Computed values

Formula; Space group; System; Method; Remark; Result
amorphous ternary oxide containing indium and gallium in a mole ratio of 2 to 1; -; "O atom (bonded to 2 In and 1 Ga; 3.99 Å from the defect) (the higher in coupling of 2 such) at an O vacancy holding one H (charge -1; as H on metal; the missing O was bonded to 4 In; nearest metals In at 2.0 Å, In at 2.2 Å, In at 2.4 Å, In at 2.6 Å and Ga at 3.4 Å)"; HSE06 on r²SCAN geometries; "such values missed their lab check; a learned potential made the glass; it may ionize in a larger cell; metals trap two of the electrons, and in HSE06 such forms are almost never as stable as charge +1; includes a lasting rearrangement of the glass"; quadrupole coupling C_Q of ¹⁷O 5.86 MHz
nickel; Fm-3m; suspended (111)-oriented film, 1.4 nm in thickness,, 7-atomic-layer-thick film; GGA-PBEsol; -; density of states at the Fermi level 1.79 states/(eV atom)
gas-phase ion-pair formation e⁻ + MgCpCl → MgCp⁺ + Cl⁻ + e⁻; -; -; ωB97M-V//ωB97X-D3(BJ); not checked against measurements; thermochemical threshold energy at 0 K 7.84 eV
defect complex of W_Ga and H near the interface of amorphous Al2O3 on amorphous InGa3Zn2O8; -; at a depth of 6.4 Å in amorphous InGa3Zn2O8 from interface 1; HISS; "one site in one model; shallow levels aren't counted; includes a wider rearrangement of the stack"; "stable charge with the Fermi level at the VBM of amorphous InGa3Zn2O8 4 e; stable charge with the Fermi level at the CBM of amorphous InGa3Zn2O8 3 e"
amorphous In-Ga oxide (In:Ga = 1:2); -; O atom (bonded to 2 In and 2 Ga at 1.90 to 2.29 Å), defect-free, quenched sample 3; r²SCAN with semicore states; "such values missed their lab check; a learned potential made the glass; the sign means little, as η is near 1"; quadrupole coupling C_Q of ¹⁷O -2.77 MHz
clean InSb(110); -; neutral As atom on Sb's site, 1.80 nm² cell; r²SCAN+rVV10; this method missed its lab check; "segregation energy from the sixth atomic layer to the top atomic layer (negative if favourable) 0.11 eV; segregation energy from the sixth atomic layer to the second atomic layer (negative if favourable) -0.03 eV; segregation energy from the sixth atomic layer to the third atomic layer (negative if favourable) 0.05 eV; segregation energy from the sixth atomic layer to the fourth atomic layer (negative if favourable) 0.00 eV"
outward diffusion of F at the Si/Ti-terminated C54-TiSi2(131) surface; -; axes a < b < c, the most weakly bound atom of an adsorbed layer of 9.5 F atoms/nm² (7 per cell), with the others left on the surface, from its most stable site up to 2.15 Å deep to that on the surface; rev-vdW-DF2; "not checked against measurements; metastable, as a structure with a displaced host atom lies over 1 eV lower; the saddle leads to a state with another adatom moved"; overall barrier (without zero-point energy) 0.09 eV
gaseous Hf(OMe)4(OH2); -; name: aquatetramethoxohafnium; binary-encounter-Bethe (BEB) theory on G0W0 levels//ωB97X-D3(BJ); not checked against measurements; "peak total electron-impact ionization cross section 27.0 Å²; electron energy at the peak of the ionization cross section 82 eV"